| Compound | Symmetry | Functional | Enthalpy of formation [eV per atom] |
|---|---|---|---|
| InNi<sub>2</sub>Co<sub>2</sub>U | P-4m2 | DFT (r2SCAN) | -0.06 |